Relaxed structures from a DFT study of an extra F atom in amorphous W64B20N16

They can include metastable forms, forms that only their symmetry keeps from distorting, and reference structures, such as a clean host or a free molecule. Many lattices were held, and may come from another functional. Learned potentials proposed many of the starting structures, and made any amorphous part.

A cell of the glass with one added F atom (22 B, 1 F, 18 N and 70 W atoms), relaxed in r2SCAN:
111
Lattice="11.411 -0.1026 -0.0282 -0.1037 10.9608 -0.0162 -0.029 -0.0163 11.1106" pbc="T T T"
B 6.58 10.629 0.132
W 1.297 1.12 0.159
W 10.507 2.868 0.531
W 5.218 9.004 0.541
N 2.585 5.057 0.624
W 8.017 8.722 0.647
W 3.28 3.157 0.785
B 10.444 0.678 0.898
B 1.3 9.698 0.96
W 9.334 5.705 1.153
N 7.458 4.911 1.367
W 10.956 7.832 1.378
B 1.053 2.94 1.472
B -0.07 10.514 1.511
W 2.812 8.114 1.561
W 5.611 3.985 1.712
W 0.664 5.383 1.713
W 6.301 6.564 1.731
N 6.727 2.228 1.883
W 3.132 10.911 1.886
W 8.705 1.851 2.15
W 5.993 0.26 2.153
B 2.087 1.836 2.299
W 9.292 10.142 2.421
B 10.203 3.921 2.47
B 8.88 7.505 2.535
W 3.208 5.56 2.593
B 4.534 9.291 2.694
W 11.361 1.228 3.035
W 0.838 9.657 3.246
W 3.946 2.621 3.347
W 8.018 4.618 3.32
W 6.786 8.962 3.331
B 7.728 0.227 3.712
W 1.226 3.496 3.651
N 6.058 7.053 3.724
B 2.999 9.461 3.671
W 10.45 5.732 3.909
W 6.502 2.286 3.963
W 1.579 7.332 4.025
B 9.381 0.708 4.203
N 3.224 4.321 4.215
W 5.317 5.17 4.242
W 10.143 8.258 4.233
W 2.287 0.851 4.431
W 9.627 2.933 4.512
W 4.299 7.823 4.452
W 4.734 10.853 4.457
F 0.728 5.072 4.786
W 7.717 6.801 4.998
W 8.428 9.838 5.299
B 8.988 4.974 5.448
N -0.014 7.12 5.367
W 11.017 10.671 5.48
N 5.973 1.043 5.638
N 2.62 7.604 5.752
W 7.042 3.984 5.925
W 7.933 1.288 6.045
W 2.712 3.466 5.998
N 9.116 7.964 5.99
W 2.572 9.714 6.05
W 0.472 2.129 6.271
B 4.797 4.467 6.382
W 5.564 9.148 6.585
B 2.623 1.204 6.726
N 2.073 5.244 6.671
B 3.761 7.623 6.717
W 4.937 2.245 6.842
N 0.695 9.436 6.763
W 10.133 6.321 6.95
W 5.64 6.48 6.881
W 9.675 3.535 7.017
W 1.333 7.007 7.224
N 7.303 10.238 7.156
W 7.975 8.195 7.618
N 9.016 1.792 7.74
B 5.741 4.318 7.829
W 0.636 4.414 7.836
W 7.823 5.485 7.985
W 10.674 8.721 8.016
W 9.092 10.762 8.15
W 3.794 10.88 8.053
W 0.949 0.095 8.247
W 3.442 5.141 8.192
W 7.34 2.704 8.541
B 5.491 1.361 8.848
W 2.443 2.402 8.79
N 1.585 5.932 9.007
W 4.224 7.876 8.964
W 10.77 1.934 9.057
B 5.482 5.673 9.055
W 6.315 10.026 9.132
N 0.706 9.373 9.325
N 2.451 0.521 9.551
W 9.775 4.489 9.574
B 8.519 9.146 9.612
W 4.772 3.471 9.755
N 4.317 9.691 9.789
W 9.486 7.081 9.873
W 6.695 7.355 9.857
W 1.102 7.653 10.179
W 1.122 4.3 10.358
B 8.56 2.781 10.488
W 7.136 4.738 10.502
W 10.621 9.792 10.579
W 8.624 0.437 10.691
W 4.198 0.557 10.673
N 2.988 7.468 10.732
B 11.081 5.937 10.896
W 6.444 1.936 10.987
W 4.331 5.949 11.061

A cell of the glass after its guest was taken out (22 B, 18 N and 70 W atoms), relaxed in r2SCAN:
110
Lattice="11.411 -0.1026 -0.0282 -0.1037 10.9608 -0.0162 -0.029 -0.0163 11.1106" pbc="T T T"
B 6.506 10.712 0.077
W 1.303 1.164 0.18
W 10.514 2.887 0.535
W 5.167 9.027 0.497
W 7.915 8.862 0.618
N 2.576 5.034 0.652
W 3.326 3.12 0.791
B 10.449 0.694 0.905
B 1.326 9.731 0.965
W 9.342 5.794 1.24
W 11.001 7.888 1.299
N 7.449 5.022 1.421
B 1.052 3.014 1.522
B -0.048 10.536 1.526
W 2.816 8.114 1.582
W 5.637 3.992 1.746
W 6.204 6.616 1.686
W 0.653 5.438 1.765
W 3.204 -0.02 1.906
N 6.738 2.211 1.9
W 6.032 0.223 2.14
W 8.711 1.854 2.166
B 2.085 1.931 2.362
B 8.887 7.761 2.391
W 9.331 10.136 2.428
B 10.115 3.888 2.453
W 3.245 5.55 2.579
B 4.536 9.301 2.669
W -0.02 1.356 3.089
W 0.825 9.613 3.264
W 3.942 2.631 3.394
W 7.986 4.577 3.361
W 6.788 8.959 3.367
B 3.01 9.455 3.65
B 7.761 0.219 3.718
W 1.133 3.636 3.746
N 6.126 7.028 3.714
W 6.505 2.273 3.959
W 1.575 7.276 4.015
W 10.647 5.436 4.054
B 9.404 0.7 4.214
N 3.206 4.356 4.208
W 10.155 8.124 4.188
W 5.317 5.166 4.251
W 2.303 0.853 4.436
W 4.321 7.793 4.406
W 4.734 10.833 4.445
W 9.667 2.92 4.536
W 7.686 6.775 5.094
W 8.492 9.793 5.29
N 0.082 6.87 5.381
B 8.949 4.952 5.461
W 11.047 10.613 5.46
N 5.99 1.019 5.624
N 2.642 7.572 5.713
W 7.028 3.945 5.946
W 2.661 3.483 5.987
N 9.18 7.923 5.972
W 2.573 9.672 6.014
W 7.941 1.251 6.05
W 0.458 2.119 6.262
B 4.779 4.466 6.368
N 1.984 5.238 6.619
W 5.568 9.156 6.556
B 2.589 1.209 6.728
B 3.762 7.608 6.695
W 4.909 2.222 6.787
N 0.7 9.389 6.755
W 5.641 6.475 6.866
W 9.671 3.527 7.036
W 10.122 6.296 6.969
N 7.327 10.229 7.127
W 1.347 7.004 7.21
W 7.998 8.188 7.604
N 8.998 1.784 7.754
B 5.714 4.319 7.817
W 0.615 4.405 7.859
W 7.807 5.481 7.984
W 10.679 8.69 8.025
W 3.814 10.87 8.02
W 3.418 5.153 8.148
W 0.951 0.089 8.238
W 9.115 10.759 8.151
W 7.329 2.72 8.557
B 5.473 1.388 8.828
W 2.427 2.403 8.781
W 4.214 7.874 8.936
B 5.471 5.679 9.046
N 1.58 5.928 8.999
W 10.771 1.924 9.079
W 6.334 10.012 9.103
N 0.711 9.374 9.324
N 2.453 0.529 9.542
W 9.755 4.502 9.606
B 8.534 9.147 9.599
W 4.748 3.492 9.723
W 6.69 7.37 9.836
N 4.316 9.702 9.75
W 9.466 7.076 9.889
W 1.116 7.647 10.168
W 1.125 4.293 10.398
B 8.542 2.792 10.509
W 7.156 4.79 10.544
W 10.635 9.818 10.577
W 8.61 0.452 10.695
W 4.194 0.578 10.653
N 3.005 7.478 10.722
B 11.071 5.928 10.912
W 6.405 1.998 11.001
W 4.304 5.925 11.039
